First-principles data

* α-cristobalite SiO2(101) surface with 4.9 single silanols/nm², etch step (*NH)Si(CH3)3 + HCl(g) → *NH2 + SiCl(CH3)3(g) (HCl breaking the last Si-N back bond), simulation cell of 1.63 nm²: transition-state theory on HSE06-D3(BJ)//r²SCAN+rVV10 (remark: r2SCAN+rVV10 missed its lab check on barriers; a higher saddle may lie on the way; the saddle covers only a later part of the step) log10 of the rate of crossing the barrier in s⁻¹ (from the gas at 1 Torr, per free site, 250 °C) -1.9, log10 of the rate of crossing the barrier in s⁻¹ (from the gas at 1 Torr, per free site, 600 °C) -0.5, log10 of the rate constant of crossing the barrier in s⁻¹ (from the adsorbed state, 25 °C) -7.0, log10 of the rate constant of crossing the barrier in s⁻¹ (from the adsorbed state, 250 °C) 1.4, log10 of the rate constant of crossing the barrier in s⁻¹ (from the adsorbed state, 600 °C) 6.0